Calculated properties

* I4/mmm HfH2(101) on Fm-3m TiC(100), fit 2: r2SCAN+rVV10 interfacial work of separation 2.51 J/m^2, smallest cross-interface atomic separation 1.91 Å, V_CPD -0.794 eV
* lanthanum platinum germanide (LaPtGe2) (space group #63), (110)-oriented surface: r²SCAN electron work function 3.10 eV
* Im-3m Ta(110) on P-3m1 Sm2O2Se(01-11): r2SCAN+rVV10 smallest cross-interface atomic separation 2.07 Å, interface dipole (ID) 2.31 eV
* orthorhombic KNbO3(010)/cubic GaAs(110) interface: r2SCAN+rVV10 interfacial work of separation 0.906 J/m^2, smallest cross-interface atomic separation 1.98 Å, interface dipole (ID) -1.08 eV
* loellingite FeAs2(010)/tetragonal ScVO4(101) interface: r2SCAN+rVV10 interfacial work of separation 0.344 J/m^2, smallest cross-interface atomic separation 1.99 Å, interface dipole (ID) 1.51 eV
* Cu(001) on Ta2O5(110) (B-type pentoxide structure): r2SCAN+rVV10 equilibrium interfacial distance d0 2.05 Å
* orthorhombic ThS2(001)/orthorhombic ThSe2(001) interface: r2SCAN+rVV10 interfacial work of separation 1.64 J/m^2, smallest cross-interface atomic separation 2.81 Å, interface dipole (ID) -0.278 eV
* tetragonal TiAl(101)/α-SrTa2O6(100) interface: r2SCAN+rVV10 smallest cross-interface atomic separation 1.86 Å, interface dipole (ID) 1.16 eV